Within harmonic transition-state theory on optB88-vdW//rev-vdW-DF2, the reaction Ni(CH2CHCH2)(Cp)* → Ni(CH2CHCH2)* + (Cp)* on Al/Ni-terminated NiAl(110) precovered with 4.3 C2H5 per nm² (0.94 nm² cell) (remark: the same calculation in rev-vdW-DF2 missed its lab check on clean surfaces' barriers; the layer rearranges into a higher form than its reference, and a lower one may exist; a lower path, on which other bonds change too, may exist; a lower path may have been missed; only an estimate, as no saddle converged; may be too fast, as any rise to the separated fragments isn't counted) is found to have a base-10 logarithm of the forward reaction rate constant in s⁻¹ at 200 °C of -14.6, a base-10 logarithm of the forward reaction rate constant in s⁻¹ at 300 °C of -9.9, a base-10 logarithm of the forward reaction rate constant in s⁻¹ at 400 °C of -6.7 and a log10 of the reactive sticking probability at 300 °C, assuming no blocking by the layer of -23.2. Within LDA, RP-phase Ca4Zr3O10 ((001) film at +2% biaxial strain, space group Pc, the ideal Ruddlesden-Popper cell's axes a ≤ b, single domain at 0 K and fixed strain) (remark: not checked against measurements; the Ruddlesden-Popper cell can't hold tilts that may lower it) is found to have an out-of-plane ε_r between E = −1 and +1 MV/cm of 22.6, an induced out-of-plane polarisation at a field of 1 MV/cm, in the stiffer sense of 1.91 μC cm⁻² and a stored energy density at an out-of-plane field of 1 MV/cm in the stiffer direction of 0.95 J/cm³. One Ar atom in SnO2 (amorphous) (at one cell's bottleneck, in a ring of 5 Sn and 5 O atoms, centred 1.59 Å from the nearest atom of the undisturbed glass, closest contact Ar to O 2.43 Å) was studied in transition-state theory on r2SCAN+rVV10 (remark: not checked against measurements; a learned potential made the glass; bonds of the glass change; a lower path may be missing; uncertain by an order of magnitude or more; a real film may be far more permeable), where its log₁₀ gas permeability in mol·m/(m²·s·Pa), that cell, dilute limit, 25 °C equals -100.7, its log₁₀ gas permeability in mol·m/(m²·s·Pa), that cell, dilute limit, 200 °C equals -68.8 and its log₁₀ gas permeability in mol·m/(m²·s·Pa), that cell, dilute limit, 400 °C equals -52.6. Within r2SCAN + one-dimensional multiphonon theory with HSE06 coupling, the H_i-C_O associate in alpha-Al2O3 in R-3c, #167 (net spin 1 μB at charge +2 and 0 μB at charge +1, in a metastable form at charge +2) (remark: one charge is never the lowest (negative U); such values missed their lab check badly, and real capture can be far faster) is found to have a hole-capture cross section of the +1 charge state at 300 K, direct multiphonon process of 1.3e-18 cm². the transition state of the gas-phase protolysis Ru(CH3)Cp(CO)2 + HCOOH → Ru(HCOO)(CH3)(CO)2 + CpH (singlet path) was studied in ωB97X-V, where its Ru-C distance (breaking bond) equals 2.48 Å, its Mayer bond order (MBO) of the Ru–C bond being broken equals 0.55, its H-O distance (breaking bond) equals 1.11 Å, its Mayer bond order (MBO) of the H–O bond being broken equals 0.58, its r(Ru–O) for the bond being formed equals 2.21 Å and its MBO(Ru···O) for the bond being formed equals 0.56. Within r2SCAN+rVV10 on rev-vdW-DF2 geometries, an ordered monolayer of the alkyne C20H38 (R-C≡CH → RCC* + ½ H2, R = octadecyl) on Ta(110) (clean surface) (3.72 molecules per nm², 2 per cell) (remark: this kind of calculation missed its lab check; such changes were mostly too negative) is found to have a coating-induced work function change of -1.12 eV. Within HSE06 on r2SCAN geometries, an O atom (bonded to 1 In, 1 Ga and 2 Zn at 1.84 to 2.22 Å) in amorphous In-Ga-Zn oxide (In:Ga:Zn = 2:1:3) (defect-free, quenched sample 6) (remark: such values missed their lab check; a learned potential made the glass) is found to have a C_Q(¹⁷O) of -2.56 MHz. Within r2SCAN, an In atom (with a share of the trapped electrons; neighbours O at 2.18, 2.19, 2.24 and 2.33 Å; nearest metal In at 3.14 Å; 2.86 Å from the defect) at interstitial H (charge -1; as a hydroxyl; nearest metals Zn at 2.3 Å, In at 2.5 Å, In at 2.7 Å, In at 2.8 Å and In at 2.9 Å) in amorphous In-Zn oxide (In:Zn = 2:1) (remark: such values missed their lab check, which had only other elements; a learned potential made the glass; it may ionize in a larger cell; metals trap two of the electrons, and in HSE06 such forms are almost never as stable as charge +1) is found to have a C_Q (e²qQ/h) of ¹¹⁵In of 290 MHz and an electric-field-gradient (EFG) asymmetry η of 0.57. Within DD-r2SCAN, the H_i-V_N associate in β-Si3N4 (on the N site with 3 Si neighbours at a mean 1.74 Å, net spin 0 μB at charge -2 and 1 μB at charge -3) (remark: such values missed their lab check) is found to have a vertical photoionisation energy for electron release from charge state -3 of 1.90 eV and a classical (Franck-Condon) emission energy for radiative hole capture at charge -3 of 5.05 eV. the reaction Rh(hfac)(CO)2* → Rh(CO)2* + hfac* on Rh(211) precovered with 1.1 hfac per nm² (1.78 nm² cell, hfac: hexafluoroacetylacetonate) was studied in rev-vdW-DF2 (remark: this method missed its lab check on clean surfaces' barriers; DFT didn't follow the whole path), where its E_TS − E_IS, with the adsorbed reactant as initial state equals 1.60 eV and its E_a,app (from the gas-phase reactant) equals -1.75 eV. Within HSE06-D3//r2SCAN+rVV10, acetic acid adsorbed on bare anatase TiO2(001) (coverage 0.78 per nm², intact) (remark: the real surface's reconstruction is left out; the surface is metastable, as it has a lower form; at best metastable, as a reacted form is lower in r2SCAN+rVV10; a bond of the surface opens) is found to have a binding energy to the surface (negative if bound) of -2.28 eV. Within optB86b-vdW on r2SCAN geometries, Ni_i diffusion in Ta5N6 in P63/mcm, #193 (remark: not checked against measurements; may be a little too low, as the path may rely on the cell's periodic images) is found to have a migration barrier within the (001) plane of 3.29 eV, an upper bound on the migration barrier for three-dimensional diffusion of 7.08 eV and a formation energy of the highest transition state for Ni migration, referenced to bulk Ni of 5.57 eV.